Computed values

1. Ba2Ag2SeTeF2 (space group P4mm, tetragonal): DFT (PBEsol) calculated E_gap 1.32 eV
2. Cu2CdHfSe2Te2 (space group Fmm2): DFT (r2SCAN) (remark: without LO-TO splitting) highest Γ-point phonon frequency 228 cm⁻¹
3. V2S5 (space group P21/m), +1% biaxial strain in the (001) plane: rVV10 lowest zone-center optical phonon frequency (negative if imaginary) 51.79 cm⁻¹
4. HgZn4Se4Te (space group Imm2, orthorhombic): DFT (r2SCAN) (remark: doubtful) directionally averaged hole effective mass (harmonic mean) 0.513 m0